Simulation summary

Ge substituting for one Rh atom 0.7 Å beneath the stepped Rh(211) surface by RPBE on rescaled rev-vdW-DF2 geometries (remark: the same calculation in rev-vdW-DF2 missed its lab check on pure metals) -> substitutional formation energy E_form (Ge supplied by solid germanium, Rh removed to solid rhodium) -1.67 eV, segregation energy ΔE_seg referenced to a like site 4.5 Å beneath the surface (negative values favour this site) -1.12 eV
cubic niobium metal (Nb) (space group No. 229), free-standing [110] nanowire (d = 1.09 nm), temperature 300 K, axial current flow, 24 atoms in the 1D unit cell by PBEsol on rescaled r2SCAN geometries (remark: not checked against measurements; functionals differ widely on its moments; the k-mesh may miscount a channel) -> ballistic Landauer conductance at μ − EF = -0.2 eV 10.3 G₀, ballistic Landauer conductance at μ − EF = -0.1 eV 11.6 G₀, ballistic Landauer conductance at μ − EF = +0.1 eV 11.1 G₀, ballistic Landauer conductance at μ − EF = +0.2 eV 10.2 G₀
SiH2(GeH3)-GeH3 + H2O2 reaction in water (Si–Ge bond oxidation, cluster model of SiGe), 3 more waters included explicitly, 1 mol dm⁻³ etchant, oxidation proceeds stepwise by ωB97M-V/SMD//B3LYP-D4 (remark: this method missed its lab check; ωB97M-V's barriers for Ge and SiGe are far above those from measured etch rates) -> ΔG‡ at 25 °C (maximum rise in G from the reactants or any prior minimum) 129.0 kJ/mol, decadic logarithm of the Eyring–Polanyi rate per bond in s⁻¹ at 25 °C with etchant at 1 mol dm⁻³ -9.8, log k2 (Eyring, per bond, k2 in M⁻¹ s⁻¹, 25 °C, infinite dilution) -9.8
gas-phase dissociative electron attachment e⁻ + GaCl(NMe2) → GaCl⁻ + NMe2 by PBE0-D3(BJ)//ωB97X-D3(BJ) (remark: not checked against measurements) -> thermochemical threshold at 0 K 0.54 eV
fluorinated wurtzite ZnO(0001) surface with an initial bridging F coverage of 5.6 nm⁻² and 1.8 O atoms per nm² each replaced by 2 F atoms, removal of one surface atom as ZnF2(g), A = 1.08 nm² per surface cell by HSE06//r2SCAN+rVV10 (remark: not checked against measurements; a rebuilt layer, which a real surface needn't reach; an upper bound; the polar slab has an unscreened field) -> E_rem, lowest value among the sites found, any ligands sourced from the surface 3.34 eV
cubic trinickel silicide (Ni3Si) (space group No. 221), Ni self-interstitial (Ni_i), Ni-Ni dumbbell on the Ni site, approximately along ⟨100⟩ by RPBE + dilute-defect thermodynamics with r2SCAN vibrations (remark: not checked against measurements; uses lower magnetic states in which it wasn't relaxed) -> log10 of the equilibrium defect concentration per lattice site at 400 °C in the stoichiometric crystal -19.5, log10 of the equilibrium defect site fraction (per lattice site) at 400 °C, 0.2 at.% Ni excess -18.4, log10 of the equilibrium defect site fraction (per lattice site) at 400 °C, 0.2 at.% Si excess -20.7
α-cristobalite SiO2(101) with 4.9 single silanols per nm², O atom (in a molecule with no bond to the surface; bonded to C; one of 2 alike) of intact adsorbed CoCp(CO)2, coverage 0.61 per nm² by PBEsol ΔSCF on r2SCAN+rVV10 geometries (remark: not checked against measurements) -> core-level O 1s binding-energy shift (relative to O bonded to C in gaseous CoCp(CO)2) 0.35 eV
Sc(CH3NC(CH3)NCH2)(Me-amd)2 adsorbed on Al/Sc-terminated Al3Sc(111), Me-amd: N,N'-dimethylacetamidinate by r2SCAN+rVV10//rev-vdW-DF2 (remark: the same calculation in rev-vdW-DF2 missed its lab check) -> formation energy relative to Sc(s), CH4(g), NH3(g) and H2(g) 9.15 eV
Ru_6 cluster on the clean Ti-terminated TiN(111) surface, non-reacted adsorption configuration by RPBE (remark: the same calculation in r2SCAN+rVV10 missed its lab check; a much lower form may have been missed; a larger cell may hold a lower, longer shape; the slab's magnetism may be an artefact; the heaped form may be barely stable, or a saddle) -> energy of the heaped or upright form less the flat-lying form 4.76 eV
ScF3 (100) facet at its site of sixfold coordination, reaction Sc* + 3 F* + 3 SiCl4(g) → Sc vacancy + ScCl3(g) + 3 SiFCl3(g) at a top Sc atom (originally bonded to 6 F), A = 1.62 nm² per surface cell by HSE06-D3(BJ)//r2SCAN+rVV10 (remark: r2SCAN+rVV10 missed its lab check on which materials etch; includes a rearrangement of the surface; the vacancy's form may be peculiar to r2SCAN+rVV10) -> total reaction energy per atom removed 4.00 eV
Ni(acac)2 → Ni(acac) + acac (all species adsorbed on Ni(111)), acac: acetylacetonate by harmonic transition-state theory on r2SCAN+rVV10//rev-vdW-DF2 (remark: the same calculation in rev-vdW-DF2 missed its lab check on barriers; close to its periodic image, so may depend on the cell's size; no saddle, and the path may rise further) -> 300 °C reverse rate constant per site at unit coverages, log10(k/s⁻¹) 10.8, reactive sticking coefficient at 300 °C (log10) 0.0
amorphous-phase Ga2O3, Ga atom (bonded to 5 O; 3.46 Å from the defect) at interstitial H (charge -1; as H on metal; nearest metals Ga at 1.6 Å, Ga at 2.8 Å, Ga at 2.9 Å, Ga at 3.0 Å and Ga at 3.2 Å) by r2SCAN (remark: such values missed their lab check; a learned potential made the glass; usually not the lowest form at this charge) -> ⁷¹Ga quadrupolar coupling constant C_Q 12.8 MHz, asymmetry ηQ of the quadrupole coupling tensor 0.65
monoclinic IGZO (InGaZnO4) (space group No. 10), P replacing O (P_O), S = 1/2 center in charge state +2 on the O site (2 Ga + 2 Zn, d_avg = 2.03 Å), symmetry close to C1, host with ordered rows of Ga and Zn by HSE06 (remark: this charge is never the stable one) -> total spin population on the Ga atoms 0.05 electrons, total spin population on the In atoms 0.01 electrons, total spin population on the O atoms 0.33 electrons, total spin population on the P atoms 0.49 electrons, total spin population on the Zn atoms 0.12 electrons
aqueous cleavage of the Si-O bond of SiH3-OSiH3 (a cluster model of hydrogen silsesquioxane) by water (helped by H3PO4), 3 more waters included explicitly, 1 mol dm⁻³ etchant, proceeds directly with no adduct by B3LYP-D4/C-PCM (remark: this method missed its lab check) -> Gibbs free energy increase at 25 °C between the two points that define the ωB97M-V barrier 76.7 kJ/mol
amorphous In-Ga-Zn oxide (In:Ga:Zn = 5:1:3), mean spectrum of 8 random O atoms, defect-free, quenched sample 3, 1 eV broadening, energy scale calibrated to ZnO's measured peak by r2SCAN with half a core hole (remark: such values missed their lab check; a learned potential made the glass) -> rising-edge energy at 0.25 Mb in the O K-edge absorption spectrum 531.58 eV, center of gravity of the O K-edge absorption from 528 to 548 eV 538.78 eV, X-ray absorption peak energy Ep (O K edge, 1st of 2 peaks) 533.7 eV, energy of the 2nd of 2 maxima in the oxygen K-edge X-ray absorption spectrum 539.3 eV
gaseous PCl2(NEt2), name: dichloro(diethylamino)phosphine by ωB97M-V//ωB97X-D3(BJ) (remark: not checked against measurements; the ion is at best metastable) -> IP_ad 8.44 eV
wurtzite AlN with Zn on 8.33% of the cation sites and Ta on 4.17% of the cation sites, stress-free, one quasi-random Al42Zn4Ta2N48 cell by HSE06 (remark: not checked against measurements) -> a lattice parameter 3.134 Å, unit-cell edge c 5.006 Å
isolated slab with 2 metal-atom layers built from bulk ferroelectric Pca21 Hf0.5Zr0.5O2 in the (100) orientation, c is the polar axis, cation planes alternate between Hf and Zr, equilibrium in-plane lattice, areas of the original cut, nothing adsorbed, face names follow the as-cut polarization by LDA on r2SCAN+rVV10 geometries (remark: not checked against measurements) -> bulk energy of the parent phase with respect to monoclinic P21/c bulk 43.3 meV per cation
gaseous InCl3(thf)⁺, doublet, cation of: trichloro(tetrahydrofuran)indium by ωB97X-D3(BJ) -> zero-point vibrational energy (ZPVE) 3.353 eV
a-Si3N4 slab carrying 4.3 F and 4.3 NH per nm² of surface, etch step (*N)3SiF + CHF3(g) → (*N)2SiF2 + *N(CHF2) (CHF3 breaking the Si-N back bond), cleavage of the 1.73 Å bond of the Si initially coordinated by F at 1.58 Å and N at 1.73, 1.77 and 1.80 Å, cell area 1.16 nm² by RPBE//r2SCAN+rVV10 (remark: r2SCAN+rVV10 missed its lab check on barriers; a lower path may exist; its edge-sharing tetrahedra may be unusually reactive; one patch of a glass that a learned potential made; one site of one small amorphous model; the surface is metastable, as it has a lower form) -> activation barrier relative to the adsorbed reactants 3.35 eV, TS energy relative to isolated reactants 3.44 eV, backward activation energy Ea,b 1.76 eV, overall activation barrier ΔE‡ (largest uphill difference between any state and a subsequent one) 3.44 eV
amorphous In-Zn oxide (In:Zn = 1:5), O atom (neighbours Zn at 1.90 Å (which has 3 O), Zn at 1.94 Å (4 O), Zn at 2.00 Å (4 O), In at 2.26 Å (5 O); 2.7 Å from the defect) at an O vacancy holding two H (charge +1; as two H on metals; the missing O was bonded to 4 Zn; nearest metals Zn at 1.8 Å, Zn at 1.9 Å, Zn at 2.3 Å, Zn at 2.4 Å and Zn at 3.1 Å) by LAK on r2SCAN geometries (remark: a learned potential made the glass; the structure isn't a minimum in HSE06; this form is never the stable one in HSE06) -> ¹⁷O Fermi contact term -13.8 MHz, ¹⁷O hyperfine tensor eigenvalue closest to zero -2.1 MHz, ¹⁷O hyperfine coupling Ayy (intermediate-magnitude principal value) -2.1 MHz, oxygen-17 principal hyperfine parameter A of largest magnitude -37.2 MHz
an interstitial O2 molecule in amorphous In-Ga oxide (In:Ga = 1:1), at a site beside a void where it rests at charge 0 as a triplet O2 molecule, with O bonded to no metal, and O bonded to no metal, Fermi level at the conduction band minimum, against O2 gas by HISS (remark: a learned potential made the glass; not checked against measurements, and a related check on crystals missed; without dispersion; one site in one model) -> E_form, charge state 0 0.87 eV, E_form, charge state -1 0.05 eV, E_form, charge state -2 -0.01 eV
gas-phase reaction Si(CH3)2(N(CH3)2)2 + cyclo[CH2SiH2CH2SiH2] → Si(CH3)2(N(CH3)2)(CH2SiH2CH2SiH2N(CH3)2), second reactant: a molecular model of a carbosilane ring of two Si; surface modeled: a low-k organosilicate by transition-state theory with Eckart tunneling on ωB97M-V//ωB97X-D3(BJ) (remark: not checked against measurements) -> high-pressure-limit log₁₀(reaction efficiency per collision) at 100 °C -28.9, high-pressure-limit log₁₀(reaction efficiency per collision) at 200 °C -24.4, high-pressure-limit log₁₀(reaction efficiency per collision) at 300 °C -21.5, high-pressure-limit log₁₀(reaction efficiency per collision) at 400 °C -19.4
loss of one I atom from adsorbed SiH2I to the surface, forming SiH2* and I*, on Si-terminated WSi2(112) in the tetragonal phase by RPBE//rev-vdW-DF2 (remark: not checked against measurements) -> reaction energy with each species adsorbed separately -0.45 eV
cleavage of the Si–C bond by HF in water for the Si(NH2)3-CH2SiH3 cluster model of SiCN, 3 added explicit waters, c(etchant) = 1 mol/L, along the associative path by PBE0-D3(BJ)/SMD//B3LYP-D4 (remark: this method missed its lab check; probably overstates the barrier, as another protonated group would leave first) -> activation free energy at 25 °C (largest rise from the reactants or any earlier minimum, on or off the pathway) 126.8 kJ/mol, decadic logarithm of the Eyring–Polanyi rate per bond in s⁻¹ at 25 °C with etchant at 1 mol dm⁻³ -9.4
amorphous SiBCN with 8% H (modelled as Si28B24N54C8H10), reaction B-N + H2 → B-H + H-N of one molecule with one B-N bond, at one 1.49 Å bond picked as typical, with the attacked B bonded to 2 N and 1 C, and the leaving N to 1 B and 2 Si at angles of 104° and 129° to the bond, in the product by r2SCAN+rVV10 (remark: the glass is a bond-switching model) -> leaving-group distance d(B–N_lg) at the attacked B 2.68 Å, distance of the molecule's attacking hydrogen atom from the attacked boron atom 1.20 Å, distance between the attacking H of the molecule and the transferred H 2.07 Å, distance d(N–H) between the leaving and transferred atoms 1.02 Å
gas-phase ion-pair formation e⁻ + Mo(iPr)Cl5 → MoCl5⁻ + iPr⁺ + e⁻ by B2GP-PLYP-D3(BJ)//ωB97X-D3(BJ) (remark: not checked against measurements) -> thermochemical threshold at 0 K 4.04 eV
gaseous Rh(C4H6), name: (butadiene)rhodium by binary-encounter-Bethe (BEB) theory on Hartree-Fock orbitals with an ωB97M-V threshold (remark: not checked against measurements; Hartree-Fock's electronic state may differ from DFT's) -> total electron-impact ionization cross section Q_ion(50 eV) 15.3 Å², total electron-impact ionization cross section Q_ion(70 eV) 16.1 Å², total electron-impact ionization cross section Q_ion(100 eV) 15.7 Å², total electron-impact ionization cross section Q_ion(200 eV) 12.5 Å², total electron-impact ionization cross section Q_ion(500 eV) 7.44 Å², total electron-impact ionization cross section Q_ion(1000 eV) 4.53 Å²
an isolated pair of neutral Si and I atoms, lowest electronic state found, relative to the separate atoms by scalar-relativistic PBE0 (remark: not checked against measurements) -> interatomic potential at 0.25 Å 7869.1 eV, interatomic potential at 0.3 Å 5251.9 eV, interatomic potential at 0.35 Å 3625.5 eV, interatomic potential at 0.4 Å 2553.9 eV, interatomic potential at 0.45 Å 1850.6 eV, interatomic potential at 0.5 Å 1380.2 eV
Al(CH3CH(CH2)CH3)F2 adspecies on the Al-terminated (110) surface of Al3Ta by r2SCAN+rVV10//rev-vdW-DF2 (remark: the same calculation in rev-vdW-DF2 missed its lab check) -> adsorption energy ΔE_ads (exothermic negative) -2.54 eV, formation energy relative to Al(s), CH4(g), HF(g) and H2(g) -2.38 eV
gaseous HfCl4(CO)⁺, doublet, cation of: carbonyltetrachlorohafnium by ωB97X-D3(BJ) -> shortest distance from the central hafnium atom to a ligand chlorine atom 2.275 Å, longest Hf–Cl distance from the central atom to a ligand 2.441 Å, Hf-C internuclear distance 2.463 Å, minimum C-Hf-Cl angle 82 °, ∠(C–Hf–Cl)_max 147 °, smallest angle subtended at hafnium by two bonded chlorine atoms 65 °
gaseous WCp2H⁺, triplet, cation of: bis(cyclopentadienyl)hydridotungsten by ωB97X-D3(BJ) -> stockholder (Hirshfeld) charge on W 0.41 e, Hirshfeld partial charge on each cyclopentadienyl group 0.33 e, q_Hirshfeld(terminal H on central W) -0.06 e, net Hirshfeld spin population at the W site 1.61, Hirshfeld spin population on each cyclopentadienyl ligand 0.18, integrated spin density on the monoatomic H ligand of the central W (Hirshfeld partitioning) 0.02